DFT results

compound	symmetry	case	functional	depth of the O K edge's first peak under the conduction band by the Bethe-Salpeter equation [eV]	linear dichroism of the O K edge [Mb]
KCrO3F	P1, no. 1	element: O, site: O2	BSE on r2SCAN	4.8	6.71
Sr14Nb6O29	P1	element: O, site: O10	BSE on r2SCAN	1.5	1.73
scandium titanium oxide Sc2Ti2O7	C2/c, no. 15	element: O	BSE on r2SCAN	0.8	1.43
ramsdellite TiO2	-	element: O, site: O2	BSE on r2SCAN	1.0	2.91
palmierite-type Ba3V2O8	-	element: O, site: O1	BSE on r2SCAN	2.9	3.44
jeppeite (K2Ti6O13)	-	element: O, site: O7	BSE on r2SCAN	1.0	2.30
Nd4Cu2O7	C2/m	element: O, site: O3	BSE on r2SCAN	0.2	1.11
La2Si3O9	P-1, no. 2	element: O	BSE on r2SCAN	2.5	1.62
Ca4YO(BO3)3	Cm, no. 8	element: O, site: O2	BSE on r2SCAN	1.3	3.97
Ho4Zr3O12	P-1	element: O, site: O2	BSE on r2SCAN	1.1	2.39